compound, method, remark, result
C2/m TaTe2(20-1) on Pm-3m Ca3SnO(100), r2SCAN+rVV10, this method failed a lab check: work of separation, work of separation 1.05 J m-2
TiSb2(101) [I4/mcm]/NaI(100) [Fm-3m] junction, r2SCAN+rVV10, this method failed a lab check: work of separation, work of separation 0.423 J m-2
"Cu(100) [Fm-3m]/VN(100) [Fm-3m] junction, coincidence cell 2", r2SCAN+rVV10, -, work of separation 1.79 J m-2; shortest interatomic distance across the interface 2.04 Å; work function of Cu minus that of VN 0.883 eV
Au(111) [Fm-3m]/PbO(100) [Pbcm] junction, r2SCAN+rVV10, this method failed a lab check: work of separation, work of separation 0.748 J m-2
NaF(100) [Fm-3m]/ZrO2(100) [Pca21] junction, r2SCAN+rVV10, -, work of separation 0.813 J m-2; shortest interatomic distance across the interface 2.17 Å; potential step due to the interface dipole -2.73 eV
TiN(100) [Fm-3m]/NbN(100) [Fm-3m] junction, r2SCAN+rVV10, -, work of separation 3.48 J m-2; shortest interatomic distance across the interface 2.12 Å; work function of TiN minus that of NbN -0.285 eV
Pt(100) [Fm-3m]/TiW(100) [Fd-3m] [bcc (100)] junction, r2SCAN+rVV10, -, work of separation 6.46 J m-2; shortest interatomic distance across the interface 2.54 Å; work function of Pt minus that of TiW 1.98 eV
P63/mmc Ti(0001) on P63/mmc BN(0001), r2SCAN+rVV10, this method failed a lab check: work of separation, work of separation 1.01 J m-2